{"compound": "Ni2AsBr", "space_group": "P-6m2", "method": "DFT-r2SCAN", "density of states within about 0.2 eV of the Fermi level [states/eV per atom]": 0.802, "mean Fermi velocity [10⁵ m/s]": 2.924}
{"compound": "Li2InPTe", "space_group": "P4/mmm", "method": "PET-OMat-S (machine-learned potential)", "formation energy [eV per atom]": -0.5}